{"compound": "InP (F-43m) with C on 3.7% of the P sites (7.3×10²⁰ cm⁻³)", "system": "periodic array of neutral dopants, at the undoped r2SCAN+rVV10 lattice, no spin-orbit coupling", "method": "HSE06 on r2SCAN geometries", "remark": "not checked against measurements", "free-hole-to-acceptor ratio p/N_A": 1, "computed band gap E_g of the undoped host [eV]": 1.406}
{"compound": "In-doped Si3Ge (P-4m2, 6.25% of Ge sites substituted, 7.5×10²⁰ cm⁻³)", "system": "ordered alloy supercell, periodic charge-neutral doping, pristine r2SCAN lattice constants, SOC not included", "method": "TASK on r2SCAN geometries", "remark": "not checked against measurements", "free-hole-to-acceptor ratio p/N_A": 1}
{"compound": "3C-SiC (space group F-43m) doped with 3.0×10²¹ cm⁻³ Al occupying 6.25% of the Si sites", "system": "neutral dopants in a periodic supercell, undoped r2SCAN lattice parameters, without SOC", "method": "r2SCAN", "remark": "not checked against measurements", "free-hole-to-acceptor ratio p/N_A": 1}
{"compound": "SiGe (F-43m) with a substitutional gallium concentration of 1.5×10²¹ cm⁻³ (6.25% of the germanium sublattice)", "system": "ordered alloy supercell, periodic charge-neutral doping, pristine r2SCAN lattice constants, SOC not included", "method": "HSE06 on r2SCAN geometries", "remark": "not checked against measurements", "free-hole-to-acceptor ratio p/N_A": 1, "computed band gap E_g of the undoped host [eV]": 1.091}
{"compound": "InP:Be (F-43m, N_Be = 7.3×10²⁰ cm⁻³, 3.7% of In sites)", "system": "without spin-orbit coupling, r2SCAN+rVV10 cell size and shape kept as before doping, periodically spaced neutral dopants", "method": "HSE06 on r2SCAN geometries", "remark": "not checked against measurements", "free-hole-to-acceptor ratio p/N_A": 1, "computed band gap E_g of the undoped host [eV]": 1.401}
{"compound": "InP (F-43m) with Be on 3.12% of the In sites (6.1×10²⁰ cm⁻³)", "system": "periodic array of neutral dopants, at the undoped r2SCAN+rVV10 lattice, no spin-orbit coupling", "method": "HSE06 on r2SCAN geometries", "remark": "not checked against measurements", "free-hole-to-acceptor ratio p/N_A": 1, "computed band gap E_g of the undoped host [eV]": 1.393}
{"compound": "GaAs:Zn (F-43m, N_Zn = 3.4×10²⁰ cm⁻³, 1.56% of Ga sites)", "system": "neutral dopants in a periodic supercell, undoped r2SCAN lattice parameters, without SOC", "method": "LAK on r2SCAN geometries", "remark": "not checked against measurements", "free-hole-to-acceptor ratio p/N_A": 1}
{"compound": "2H-WS2 (P63/mmc) substitutionally doped with niobium to 3.7×10²⁰ cm⁻³ (2% of the tungsten sites)", "system": "non-SOC calculation, bulk layered phase, ordered array of charge-neutral dopants, undoped lattice constants from r2SCAN+rVV10", "method": "LAK on r2SCAN+rVV10 geometries", "remark": "not checked against measurements", "free-hole-to-acceptor ratio p/N_A": 1}
{"compound": "hexagonal SiC (4H, P6₃mc) containing 3.8×10²⁰ B atoms/cm³ in place of 0.781% of the Si atoms", "system": "neutral dopants periodically arranged on hexagonal sites (4 C neighbors, symmetry 3m), undoped lattice constants from r2SCAN, SOC omitted", "method": "TASK on r2SCAN geometries", "remark": "not checked against measurements; another form is close in energy, and other methods may prefer it", "free-hole-to-acceptor ratio p/N_A": 1}
{"compound": "GaN (hexagonal, P63mc) with 6.25% Be occupancy on the Ga site (2.7×10²¹ cm⁻³)", "system": "neutral dopants in a periodic supercell, undoped r2SCAN lattice parameters, without SOC", "method": "LAK on r2SCAN geometries", "remark": "not checked against measurements", "free-hole-to-acceptor ratio p/N_A": 1}
{"compound": "4H-SiC (P63mc) with B on 2.08% of the Si sites (1.0×10²¹ cm⁻³)", "system": "periodic array of neutral dopants, site beside 4 C (hexagonal), at the undoped r2SCAN lattice, site symmetry 3m, no spin-orbit coupling", "method": "r2SCAN", "remark": "not checked against measurements; another form is close in energy, and other methods may prefer it", "free-hole-to-acceptor ratio p/N_A": 1}
{"compound": "2H-WSe2 (P63/mmc) substitutionally doped with tantalum to 5.0×10²⁰ cm⁻³ (3.12% of the tungsten sites)", "system": "non-SOC calculation, bulk layered phase, ordered array of charge-neutral dopants, undoped lattice constants from r2SCAN+rVV10", "method": "TASK on r2SCAN+rVV10 geometries", "remark": "not checked against measurements", "free-hole-to-acceptor ratio p/N_A": 1}
{"compound": "crystalline germanium (Fd-3m) with 3.4×10²⁰ cm⁻³ of thallium impurities occupying 0.781% of the lattice sites", "system": "regularly spaced neutral dopants, constrained to the pristine r2SCAN cell, no SO coupling, CBM assigned to the L point", "method": "r2SCAN", "remark": "not checked against measurements", "free-hole-to-acceptor ratio p/N_A": 1}
{"compound": "2H-MoTe2 (P63/mmc) with As on 2.08% of the Te sites (5.4×10²⁰ cm⁻³)", "system": "bulk layered crystal, periodic array of neutral dopants, at the undoped r2SCAN+rVV10 lattice, no spin-orbit coupling", "method": "LAK on r2SCAN+rVV10 geometries", "remark": "not checked against measurements", "free-hole-to-acceptor ratio p/N_A": 1}
{"compound": "2H-MoS2 (P63/mmc) substitutionally doped with vanadium to 3.7×10²⁰ cm⁻³ (2% of the molybdenum sites)", "system": "non-SOC calculation, bulk layered phase, ordered array of charge-neutral dopants, undoped lattice constants from r2SCAN+rVV10", "method": "TASK on r2SCAN+rVV10 geometries", "remark": "not checked against measurements", "free-hole-to-acceptor ratio p/N_A": 1}